{"formula": "reaction Ru(dmbd)* → Ru* + dmbd* on Al/Ru-terminated RuAl(110)", "case": "dmbd: 2,3-dimethylbutadiene", "xc": "optB88-vdW//rev-vdW-DF2", "remark": "this method puts whole depositions too far uphill", "reaction energy for separately adsorbed reactants and products [eV]": 0.24}
{"formula": "reaction HI* → H* + I* on Al/Cu-terminated η2-CuAl(001) (axes b < c < a)", "xc": "rev-vdW-DF2", "remark": "not checked against measurements", "reaction energy for separately adsorbed reactants and products [eV]": -1.73}